Calculated properties

1. Si0.5Ge0.5(100)-(2×1), with one H on each dimer atom, surface Si atom (bonded to 3 Ge, and to Al of the adsorbate; level with the adsorbate-free surface's top heavy atom) beside the adsorbed product of the step Si-H* + AlMe3 → Si-AlMe2* + CH4, coverage 0.82 per nm²: HSE06 ΔSCF on r2SCAN+rVV10 geometries (remark: its lab check passed, but had no case like this; one random arrangement of the alloy; the product may have lower forms) core-level Si 2p3/2 binding energy (from the vacuum level of the adsorbate-free surface, calibrated to one measured line) 103.75 eV, core-level Si 2p3/2 binding-energy shift (relative to the substrate's own line) -0.26 eV
2. bare (10-10) face of beta-Si3N4, surface Si atom (bonded to 3 N, and to C of the adsorbate; 0.3 Å above the adsorbate-free surface's top heavy atom) beside reacted aniline (split into C6H6N (on Si) and H (on N)), at a coverage of 0.76/nm²: r2SCAN ΔSCF on r2SCAN+rVV10 geometries (remark: its lab check passed, but had no case like this; other products may be lower) core-level Si 2p3/2 binding energy (from the vacuum level of the adsorbate-free surface, calibrated to one measured line) 107.88 eV, core-level Si 2p3/2 binding-energy shift (relative to the substrate's own line) 0.50 eV, initial-state part of the Si 2p3/2 shift (relative to the substrate's own line) 0.64 eV, final-state (screening) part of the Si 2p3/2 shift (relative to the substrate's own line) -0.14 eV